Computed values

Crystal  System  Functional  Remark  E − E_bulk(rutile, P42/mnm) [meV per cation]  Bulk transformation energy from rutile (P42/mnm) to the polymorph from which the slab was cut [meV per cation]
freestanding (210) film of orthorhombic TiO₂ (brookite, space group Pbca) with a thickness of 4 cation layers  indexed on a 9.2 × 5.4 × 5.1 Å cell, bare  r2SCAN on r2SCAN+rVV10 geometries  not checked against measurements; these methods wrongly put other TiO2 phases below rutile  228.7  -28.7